Computed values

Task: estimate the r2SCAN result for Pd9Cu2Sb [P4/mmm].
Answer: average QTAIM atomic volume of Pd 15.4 Å3, average QTAIM atomic volume of Cu 11.4 Å3 and average QTAIM atomic volume of Sb 16.4 Å3

Task: estimate the r2SCAN shifted to the HSE06 gap result for GdBi2O4Br [P4/mmm].
Answer: RI (long-wavelength limit) 2.25, ε_inf 5.08, real refractive index (589 nm) 2.34, long-wavelength birefringence 0.101, Δn at 589 nm 0.109 and energy at which direct absorption first reaches 1 per micrometre 3.33 eV

Task: estimate the r2SCAN+U+rVV10 result for Cs6VCl8 [Fm-3m].
Answer: energy above the ground-state hull 86 meV/atom and theoretical density 3.07 g/cm³

Q: What does r2SCAN give for Sr2Ag15Zn2 [R-3m]?
A: The 450 nm reflectance is 81 %, the 550 nm reflectance is 84 %, the 633 nm reflectance is 86 % and the 650 nm reflectance is 86 %.

Task: estimate the r2SCAN+rVV10 result for ordered SnTe0.5S0.5 [R-3m].
Answer: principal EFG component V_zz at the Te site 8.13 ×10²¹ V/m², Te-site field-gradient asymmetry parameter 0.00, principal EFG component V_zz at the S site -2.76 ×10²¹ V/m², S-site field-gradient asymmetry parameter 0.00, S NQCC (absolute value) 4.64 MHz and highest S NQR frequency 2.32 MHz

Task: estimate the r2SCAN+rVV10 result for BaGeTe3 [C2/m].
Answer: stiffness coefficient c46 3.7 GPa

Task: estimate the r2SCAN result for VNi5Al4 [P4/mmm].
Answer: B_0 179 GPa

Q: What does r2SCAN+U give for copper(II) ferrite [P4122]?
A: The electron density-of-states effective mass is 0.75 mₑ, the 300 K effective density of conduction-band states N_C is 1.6e+19 cm^-3, the separation between the lowest conduction band and the next one of the same spin is 0.06 eV, the spin splitting between the conduction band edges is 1.24 eV, the effective mass of holes is 8.6 mₑ and the hole density-of-states effective mass is 6.2 mₑ.

Q: What does r2SCAN give for BaSr5Au6 [Cmmm]?
A: The imaginary dielectric function ε_2 (interband only) at 0.5 eV is 24, the imaginary dielectric function ε_2 (interband only) at 0.75 eV is 8.4, the imaginary dielectric function ε_2 (interband only) at 1 eV is 6.2, the imaginary dielectric function ε_2 (interband only) at 1.25 eV is 5.6, the imaginary dielectric function ε_2 (interband only) at 1.5 eV is 5.4 and the imaginary dielectric function ε_2 (interband only) at 2 eV is 5.1.

Task: estimate the r2SCAN result for Sr2Pd2Cu15 [R-3m].
Answer: average QTAIM atomic volume of Sr 16.9 Å3, average QTAIM atomic volume of Pd 16.6 Å3 and average QTAIM atomic volume of Cu 13.7 Å3

Q: What does r2SCAN+U+rVV10 give for TlSrMnBr6 [P-3]?
A: The ΔH_f is -1.4 eV atom⁻¹.

Q: What does r2SCAN give for ordered Ag2Te0.5Se0.5 [C2/c]?
A: The volume per atom is 22 Å^3/atom.

Q: What does r2SCAN+U give for Fr2RbMoF6 [Fm-3m]?
A: The magnetization is 0.16 T.

Task: estimate the r2SCAN+rVV10 result for Cs4Au2HBr [P2/m].
Answer: Br NQCC (absolute value) 5.20 MHz and highest Br NQR frequency 2.82 MHz

Q: What does r2SCAN give for HfFe4B2 [P42/mnm]?
A: The energy width ΔE of the hyperbolic window is 0.00 eV and the average interband ε₂ between 800 and 2500 nm is 42.

Task: estimate the r2SCAN+rVV10 result for Pu2Br8F [C2/m].
Answer: volume per atom 36 Å^3/atom